1. α-cristobalite SiO2(101) surface with 4.9 single silanols/nm², etch step (*O)3Si(CH3) + OH(g) → (*O)3Si(CH2•) + H2O(g) (OH• taking H), cell area 1.63 nm²: RPBE//r2SCAN+rVV10 (remark: not checked against measurements) adsorption energy before reaction (negative if bound) -0.28 eV, reaction energy (from the separated reactants to the separated products) -0.74 eV, reaction energy (from the separated reactants to the adsorbed products, before desorption) -1.05 eV, desorption energy of the gaseous product 0.32 eV